thiospinel MnS4Sc2, neutral Sc-on-Mn antisite, 28-atom host supercell; PBEsol+DMFT (remark: not the ground state); max. long-lived d moment (PM state): 4.744 Bohr magnetons; instantaneous d-shell moment (maximum over sites): 4.772 Bohr magnetons
(001)-oriented PtRuTa2 surface in C2/m, 4.8 Å thick layer; AM05 (remark: doubtful: it includes the strain energy of another functional's geometry); surface energy γ: 2.42 J/m^2
In5N2P2Sb in I-4m2; DFT (PBEsol); atomic volume: 22.5 Å³/atom
AgPt6Sn in P4/mmm; HSEsol; DOS near E_F (about ±0.4 eV): 0.668 states/eV per atom
Ca2O7Ta2 in Fd-3m, Bi at the Ca position, 1 out of 8; r²SCAN+D3(BJ)-ATM (remark: doubtful: the moment doesn't fit the electron count, so bands are partly filled on this k-mesh); total spin moment m_s of the cell: 0.549 Bohr magnetons; largest on-site spin moment: 0.090 Bohr magnetons
IK5O2Pd in P4/mmm, neutral vacant I site, 36-atom host supercell; r²SCAN+D3(BJ); total spin moment m_s of the cell: 1 Bohr magnetons; largest on-site spin moment: 0.010 Bohr magnetons
(100)-oriented BrK3O surface in P4/mbm, 10.9 Å thick layer; DFT-LDA; theoretical E_g (direct): 0.781 eV
TaSn2PtSe8 in P3m1, P substituting for Se (site 5 of 8), 1 in 32; hybrid DFT (HSE06) (remark: doubtful: it includes the strain energy of another functional's geometry); ΔE_sub: 1.05 eV
Sc3S2 in R-3c, (0001) surface, 5.8 Å film; DFT (r2SCAN); avg. NN distance r_NN: 2.502 Å; slab thickness between the outermost nuclei: 5.746 Å; closest atom–atom distance: 2.498 Å
NbIr3 in Pm-3m, (311) surface, 3.5 Å film; hybrid DFT (HSE06); DOS near E_F (about ±0.2 eV): 0.685 states/eV per atom
(110)-oriented Nb4RhTa3 surface in P4/mmm, 9.2 Å thick layer; hybrid DFT (HSE06); WF: 4.61 eV
Fe4Pt4Pd2Mn5Ni in P2/m; DFT (r2SCAN) (remark: not the ground state; doubtful: it relaxed to a cell whose proportions differ from the given one's by over 8%); DOS near E_F (about ±0.4 eV): 0.556 states/eV per atom; degree of spin polarisation around E_F: -55.14 %; largest on-site spin moment: 4.019 Bohr magnetons; mixing energy relative to Fe2Pt2PdNi3 and Fe2Pt2PdMn3 in the C2/m structure: -36.24 meV per atom
(001)-oriented F8MgY2 surface in C2/m, 4.3 Å thick layer; WC (remark: doubtful: it includes the strain energy of another functional's geometry); surface energy γ: 0.36 J/m^2
Pt3Ni3Ge2Si4 in Pmm2, Ga substituting for Si (site 3 of 4), 1 in 16; optB88-vdW; DOS near E_F (about ±0.4 eV): 0.266 states/eV per atom
beta-GaSe in P6_3/mmc, Ti at the Ga position, 1 out of 16; rVV10; ΔE_sub: 0.45 eV
(11-20)-oriented Ca3GaZn2 surface in P-3m1, 7.7 Å thick layer; DFT (PBEsol); avg. NN distance r_NN: 3.058 Å; slab thickness between the outermost nuclei: 5.261 Å; closest atom–atom distance: 2.998 Å